Calculations on Li1 Pa1 Rb1 S3 (Cmcm) with r2SCAN+rVV10 yield a theoretical E$_{g}$ (direct) of 0.83 eV and a bandgap calculated with spin–orbit coupling (SOC) of 0.67 eV. With r²SCAN, we obtain for In4 Mg5 Pd1 (P4/mmm) a nearest-neighbour Mg–Pd distance of 2.74 angstrom and a nearest-neighbour Mg–In distance of 3.14 angstrom.